Simulation summary

[PBEsol+DMFT] monoclinic Fe2NiPd3 (#12): largest screened d-shell local moment in the paramagnetic phase = 2.822 μB, largest instantaneous d-electron local moment = 2.958 μB